First-principles data

With r2SCAN+U+rVV10, we obtain for Fe2SbBr8 [C2/m, monoclinic] an electron density of states mass of 4.8 m_e, an effective density of conduction states at 300 K of 2.6e+20 per cm³, a distance to the next conduction band of its spin of 1.74 eV, a hole mass of 1.4 m_e, a hole density of states mass of 2.0 m_e and an effective density of valence states at 300 K of 7.3e+19 per cm³. With r2SCAN, we obtain for CsPuO2(CO3) [P63/mmc, hexagonal] an electron density of states mass of 13 m_e, an effective density of conduction states at 300 K of 1.2e+21 per cm³, a distance to the next conduction band of its spin of 0.00 eV, a hole mass of 43 m_e, a hole density of states mass of 27 m_e and an effective density of valence states at 300 K of 3.6e+21 per cm³.